Computed values

Formula	Symmetry	Functional	SOC-corrected r2SCAN band gap [eV]
delta′-SrSiO3	P21/c	r2SCAN+SOC	5.48
TlLuS2	P63/mmc	r2SCAN+SOC	1.16
Al$_5$Sb$_3$Te$_3$	Pmm2	r2SCAN+SOC	1.15
BaBr$_8$CeNa$_2$	P2/m	r2SCAN+SOC	0.24
AgCu$_3$S$_2$	Ibam	r2SCAN+SOC	0.94
AuRbTe$_3$Th	Cmcm	r2SCAN+SOC	1.24
RbTlBeCl4	P21/m	r2SCAN+SOC	4.72
Br$_3$GaLiNa	P2$_1$/m	r2SCAN+SOC	3.55
Ag$_2$O$_4$RbV	I$\bar{4}$2m	r2SCAN+SOC	1.72
Ca2PtO4	Imma	r2SCAN+SOC	1.43
C22H28MgN2O10	P-1	r2SCAN+SOC	2.91
C$_{14}$H$_{15}$N$_3$O$_4$	P$\bar{1}$	r2SCAN+SOC	1.96
KLiPbO2	C2/m	r2SCAN+SOC	2.67
CsNa2TlF6	R3	r2SCAN+SOC	3.99
C$_{13}$H$_{14}$BrNO	P$\bar{1}$	r2SCAN+SOC	2.81
Br$_6$Fr$_2$KTl	Fm$\bar{3}$m	r2SCAN+SOC	1.83
CdIO$_6$Sc	P$\bar{3}$1c	r2SCAN+SOC	2.53
C9H12LiNO3	P-1	r2SCAN+SOC	3.94
Cs3SrCd2Cl9	P-3m1	r2SCAN+SOC	3.89
Br$_6$Cl$_2$PbSr$_3$	C2/m	r2SCAN+SOC	3.49
WMo2Te2Se4	P3m1	r2SCAN+SOC	0.56
MgNa$_2$Te$_4$Zr	P2/m	r2SCAN+SOC	0.10
C$_8$H$_8$Br$_4$	P2$_1$/c	r2SCAN+SOC	3.47
Se$_2$SnSr	P4/mmm	r2SCAN+SOC	0.00
B$_5$NbO$_{10}$	P2$_1$/c	r2SCAN+SOC	4.10
Cs2MoSe4	Pnma	r2SCAN+SOC	1.37
GeAsTe3	P-31m	r2SCAN+SOC	0.34
defect chalcopyrite Al$_2$HgS$_4$	-	r2SCAN+SOC	2.48
InVO2(SeO3)2	Pm	r2SCAN+SOC	2.18
Br$_6$CdI$_2$Tl$_6$	Fm$\bar{3}$m	r2SCAN+SOC	2.16
GeSe$_3$TeZr	Cmc2$_1$	r2SCAN+SOC	0.55
C$_2$H$_2$N$_4$O$_3$	P2$_1$/c	r2SCAN+SOC	2.31